First-principles data

PBE+D3 gives the magnesium mercury telluride MgHg2Te3 (I-4m2) a computed energy band gap of 0.38 eV.
In experiments on bulk CuI (F-43m), the band gap is 3.1 eV (approximate value). HSE06+D3(BJ) gives the (110) surface of γ-CuI (F-43m) (10.6 Å film) a computed energy band gap of 2.94 eV.